Simulation summary

[PBE] CdZnCl4 in P2/m: electron effective mass = 0.37 m_e
[PET-OMat-S (machine-learned potential)] CoNiSi4 in P4/nmm, (100) facet, 5.6 Å film: surface energy = 1.51 J/m2
[PBEsol] EuGe2-type CaSi2 in P-3m1, Bi at the Si position, 1 in 18: density of states within about 0.4 eV of the Fermi level = 0.233 states/eV per atom
[r²SCAN] anti-ThCr2Si2-type La2BiO2, Lu at the La position, 10% Lu: lattice constant a = 4.047 Å, lattice constant c = 14.13 Å, mean distance from the doped site to its 4 nearest neighbours = 2.201 Å, change in volume per atom = -1.956 %